Within MN12-SX, YPt7 [Fm-3m, no. 225] (fixed ScPt7 cell) is found to have a calculated band gap of 0.0 eV.

Within HSE06, BaPbAl4Se4Te4 [C222] (on the lattice of BaCaAl4Se4Te4) is found to have a calculated band gap of 2.6 eV.

Within HSE06, AgAuIn4 [Ama2] is found to have a calculated band gap of 0.0 eV.

Within r2SCAN50, 84R-SiC [R3m] is found to have a calculated band gap of 5.4 eV. As measured, SiC (2H) has a band gap of 3.33 eV (low temperature).

Within evGW@r2SCAN, ordered Ba0.5Sr0.5O2 [C2/m, no. 12] (at a pressure of 8 GPa) is found to have a calculated band gap of 5.2 eV.

Within TM, FeNi9Zn2 [P4/mmm, no. 123] is found to have a calculated band gap of 0.0 eV.

Fe5Al4Ge [P4/mmm, no. 123] was studied in HSE06 (remark: doubtful: the cell isn't fully relaxed), where its calculated band gap equals 0.0 eV.

Ga6AsSb5 [C222, no. 21] was studied in GW (G₀W₀@r2SCAN), where its calculated band gap equals 0.9 eV.